monoclinic VCoSe4 in No. 8; r2SCAN+rVV10; G-modulus 24.6 GPa; Young's modulus E 62.8 GPa; Poisson's ratio ν 0.28; density ρ 6.11 g/cm^3; incompressibility K 36.4 GPa; universal anisotropy index (5G_V/GR + KV/KR − 6) 5.4
cubic InCuNiHf in No. 216; DFT (r2SCAN); G-modulus 60.2 GPa; Young's modulus E 159 GPa; Poisson's ratio ν 0.32; density ρ 11.1 g/cm^3; incompressibility K 150 GPa; universal anisotropy index (5G_V/GR + KV/KR − 6) 1.1
CaB4 in P4/mbm; DFT (r2SCAN); G-modulus 122 GPa; Young's modulus E 287 GPa; Poisson's ratio ν 0.18; density ρ 2.65 g/cm^3; incompressibility K 148 GPa; universal anisotropy index (5G_V/GR + KV/KR − 6) 0.51
C14H15ClO2S in P-1; r2SCAN+rVV10; G-modulus 6.3 GPa; Young's modulus E 16.3 GPa; Poisson's ratio ν 0.29; density ρ 1.53 g/cm^3; incompressibility K 12.8 GPa; universal anisotropy index (5G_V/GR + KV/KR − 6) 1.6
LaZn2Ga4 in Cmmm; DFT (r2SCAN); G-modulus 28.3 GPa; Young's modulus E 75.1 GPa; Poisson's ratio ν 0.33; density ρ 6.81 g/cm^3; incompressibility K 72.5 GPa; universal anisotropy index (5G_V/GR + KV/KR − 6) 0.80
DyZn in Pm-3m; DFT (r2SCAN); G-modulus 34.2 GPa; Young's modulus E 87.3 GPa; Poisson's ratio ν 0.28; density ρ 8.50 g/cm^3; incompressibility K 65.5 GPa; universal anisotropy index (5G_V/GR + KV/KR − 6) 0.64
tetragonal Ni6Sc2C in No. 123; DFT (r2SCAN); G-modulus 51.0 GPa; Young's modulus E 139 GPa; Poisson's ratio ν 0.37; density ρ 7.12 g/cm^3; incompressibility K 174 GPa; universal anisotropy index (5G_V/GR + KV/KR − 6) 0.48
tetragonal Mn4Y8Ba5O21 in No. 87; r2SCAN+U; G-modulus 60.6 GPa; Young's modulus E 156 GPa; Poisson's ratio ν 0.29; density ρ 5.86 g/cm^3; incompressibility K 123 GPa; universal anisotropy index (5G_V/GR + KV/KR − 6) 0.42
delafossite platinum cobaltate; r2SCAN+U; G-modulus 119 GPa; Young's modulus E 311 GPa; Poisson's ratio ν 0.30; density ρ 11.6 g/cm^3; incompressibility K 254 GPa; universal anisotropy index (5G_V/GR + KV/KR − 6) 0.84
Cu2ZrSn2S5 in C2/m; DFT (r2SCAN); G-modulus 27.5 GPa; Young's modulus E 67.7 GPa; Poisson's ratio ν 0.23; density ρ 4.97 g/cm^3; incompressibility K 38.9 GPa; universal anisotropy index (5G_V/GR + KV/KR − 6) 1.3
monoclinic rubidium hydroxide in No. 11; DFT (r2SCAN); G-modulus 9.5 GPa; Young's modulus E 24.6 GPa; Poisson's ratio ν 0.30; density ρ 3.38 g/cm^3; incompressibility K 20.1 GPa; universal anisotropy index (5G_V/GR + KV/KR − 6) 2.5; vs experiment: density 3.2 g/cm³ (298 K)
triclinic NH4B6PO10(OH)4·H2O in No. 2; r2SCAN+rVV10; G-modulus 16.7 GPa; Young's modulus E 41.6 GPa; Poisson's ratio ν 0.24; density ρ 1.99 g/cm^3; incompressibility K 19.7 GPa; universal anisotropy index (5G_V/GR + KV/KR − 6) 5.7